{"formula": "Langmuir–Hinshelwood step Si2H6* + F* → SiH3SiH2* + HF* on the (111) surface of Rh precovered with 9.9 F per nm²", "case": "slab cell with a surface area of 1.01 nm²", "xc": "RPBE//rev-vdW-DF2", "remark": "not checked against measurements; it may split as it lands; an adsorbed state may be short-lived", "reaction energy (each species adsorbed separately) [eV]": -2.30}